With r²SCAN, we obtain for Si0.5Ge0.5 contacted by amorphous Ti0.50(Si,Ge)0.50 (sample 9) with Sb in place of Ge at site 3 of plane 5 (neighboring atoms: 3 Ge, 1 Si) a volume expansion caused by the dopant of 12.6 Å³, an E_res after dopant removal of 0.0023 eV and a magnitude of the volume change remaining once the dopant is removed of 0.91 Å³. With r²SCAN, we obtain for As substituting for Si in plane 2 (site 1, 4 Si neighbors) at the a-Pt0.50Si0.50/Si interface, sample 4 a volume expansion caused by the dopant of 3.23 Å³, an E_res after dopant removal of 0.00071 eV and a magnitude of the volume change remaining once the dopant is removed of 0.016 Å³. With r²SCAN, we obtain for the Al dopant occupying Si site 4 in plane 2 of an amorphous Ti0.50Si0.50 contact to Si (2 Ti and 4 Si nearest neighbors, sample 9) a volume expansion caused by the dopant of 0.782 Å³, an E_res after dopant removal of 0.0012 eV and a magnitude of the volume change remaining once the dopant is removed of 0.054 Å³. Calculations on P for Si in plane 2 (site 3, with 1 Ti, 2 Ge and 2 Si as neighbours) at a contact of amorphous Ti0.62(Si,Ge)0.38 on Si0.5Ge0.5, sample 2 with r²SCAN yield a volume expansion caused by the dopant of 6.84 Å³, an E_res after dopant removal of 0.00048 eV and a magnitude of the volume change remaining once the dopant is removed of 0.33 Å³.